DFT results

| crystal | symmetry | case | theory | remark | result | observed |
|---|---|---|---|---|---|---|
| Sr₂NiTeO₆ | I4/m | - | DFT-r2SCAN | not the ground state | lattice parameter a 5.550 Å; c-axis length 8.031 Å; density 6.143 g cm⁻³; mean nearest-neighbour distance 2.071 Å; minimum distance from Sr to its nearest neighbors 2.591 Å; maximum distance from Sr to its first-shell neighbors 2.776 Å | Sr2NiTeO6 (monoclinic distorted perovskite, C2/m): density = 6.15 g/cm³ (X-ray density, X-ray diffraction) |
| TlGaSSe | - | two-dimensional (2D) nanosheet | BLYP | doubtful | E_vac − E_VBM 5.11 eV | - |